Computed values

Task: estimate the r2SCAN + dilute-defect thermodynamics result for Pt₂Si [I4/mmm, #139] (off-stoichiometric, +0.2 at.% Si) (remark: this method missed its lab check on diffusion in compounds).
Answer: Q_eff for basal-plane diffusion via Pt vacancies at 300 °C, E_f + Em 1.52 eV, effective activation energy for divacancy-mediated diffusion in the basal plane at 300 °C (formation + migration) 4.25 eV, effective activation energy of diffusion perpendicular to the c axis at 300 °C, Pt interstitial mechanism, formation and migration included 4.79 eV and effective activation energy of diffusion perpendicular to the c axis at 300 °C, Si interstitial mechanism, formation and migration included 2.44 eV

Task: estimate the PBEsol + dilute-defect thermodynamics result for PtAl₂ [Fm3̄m, #225] (off-stoichiometric, +0.2 at.% Pt) (remark: the same calculation in r2SCAN missed its lab check on diffusion in compounds; a lower path may exist).
Answer: sum of effective vacancy formation energy and migration energy for diffusion via Pt vacancies at 300 °C 4.66 eV, apparent diffusion activation energy at 300 °C, Al antisite–vacancy complex mechanism, formation plus migration 5.82 eV and apparent diffusion activation energy at 300 °C, Pt antisite–vacancy complex mechanism, formation plus migration 4.95 eV